First-principles data

Calculations on a bilayer of H-WSTe (S-W-Te from the bottom) midway between AbA BcB and AbA CaC stacking (stacking sequence read from the bottom up, capital letters denote anions) with r²SCAN+rVV10 (remark: not checked against measurements; rough, as the gap is nearly or fully closed) yield a total energy referenced to the AbA BcB-stacked structure of 21.93 meV per unit cell, a van der Waals gap (distance between facing atomic planes) of 3.458 angstrom and an electrostatic potential offset between vacuum plateaus (top minus bottom) of 2722.0 mV.
With optB86b-vdW, we obtain for bilayer WSSe in AbA/AbA stacking with the S planes facing (bottom layer Se-W-S, top layer S-W-Se, read upward) (biaxially strained by +4%, stacking written from the bottom layer up, anion sites capitalized) (remark: not checked against measurements; sensitive to the choice of valence shells) a total energy referenced to the AbA BcB-stacked structure of 83.22 meV per unit cell and a van der Waals gap (distance between facing atomic planes) of 3.633 angstrom.
Calculations on a bilayer of H-MoSTe (S-Mo-Te from the bottom) on H-MoSTe (Te-Mo-S from the bottom) midway between AbA BcB and AbA CaC stacking (stacking sequence read from the bottom up, capital letters denote anions) with r²SCAN+rVV10 (remark: not checked against measurements) yield a total energy referenced to the AbA BcB-stacked structure of 17.85 meV per unit cell and a van der Waals gap (distance between facing atomic planes) of 3.102 angstrom.